Task: estimate the DD-PBE0 on HSE06 geometries result for Ag_Al in α-aluminium oxide in R-3c (charge -1, spin 1/2, about C1 symmetry, nucleus: Ag with 6 O at 2.02 to 2.31 Å, part of the defect and with the most spin) (remark: transition-metal guests' couplings missed their lab check; the orbital term is left out, and may be large).
Answer: isotropic ¹⁰⁷Ag hyperfine coupling a 107 MHz and axial ¹⁰⁷Ag hyperfine coupling b (A∥ = a + 2b) -38.2 MHz

Task: estimate the r2SCAN on HSE06 geometries result for an Ag_Zn-Mg_Zn pair in B4 zinc monoxide (charge +1, spin 1, about C1 symmetry, nucleus: Ag with 4 O at 2.08 to 2.13 Å, part of the defect and with the most spin) (remark: transition-metal guests' couplings missed their lab check; the orbital term is left out, and may be large).
Answer: isotropic ¹⁰⁷Ag hyperfine coupling a 57.2 MHz and axial ¹⁰⁷Ag hyperfine coupling b (A∥ = a + 2b) -3.93 MHz